{"formula": "Ru2CuAl3", "sg": "Pmma", "xc": "r²SCAN+SOC", "density of states within about 0.4 eV of the Fermi level [states/eV per atom]": 0.508}
{"formula": "Ca2Cu7Al3", "sg": "P2/m", "xc": "GGA-PBEsol", "density of states within about 0.4 eV of the Fermi level [states/eV per atom]": 0.440}
{"formula": "Ni3AgAl4", "sg": "P4/mmm", "case": "neutral Ni antisite on the Ag site, 32-atom supercell", "xc": "BEEF-vdW", "density of states within about 0.4 eV of the Fermi level [states/eV per atom]": 0.384}
{"formula": "Sc3C2Sb", "sg": "P6_3/mmc", "case": "neutral Sc antisite on the Sb site, 36-atom supercell", "xc": "r2SCAN meta-GGA", "density of states within about 0.4 eV of the Fermi level [states/eV per atom]": 0.486}
{"formula": "Pt4CoNi3Ga4", "sg": "P-1", "xc": "r2SCAN meta-GGA", "density of states within about 0.4 eV of the Fermi level [states/eV per atom]": 0.425, "spin polarisation near the Fermi level [%]": -16.77, "largest spin moment on one atom [μB]": 1.827, "energy of mixing from PtNiGa and PtCoGa in the C2/m structure [meV/atom]": -3.240}
{"formula": "LaLuB4C4", "sg": "P4/m", "xc": "r2SCAN meta-GGA", "density of states within about 0.4 eV of the Fermi level [states/eV per atom]": 0.175, "energy of mixing from LuB2C2 and LaB2C2 in the P4/mbm structure [meV/atom]": 33.77}
{"formula": "Ni2AuSn4", "sg": "R-3m", "xc": "WC", "density of states within about 0.4 eV of the Fermi level [states/eV per atom]": 0.387}
{"formula": "CaMn6As4", "sg": "P-6m2", "case": "neutral Ca antisite on the As site (9-fold site), 33-atom supercell", "xc": "BEEF-vdW", "remark": "not the ground state", "density of states within about 0.4 eV of the Fermi level [states/eV per atom]": 0.752, "spin polarisation near the Fermi level [%]": -17.08, "net spin moment of the cell [μB]": 49.64, "largest spin moment on one atom [μB]": 3.192}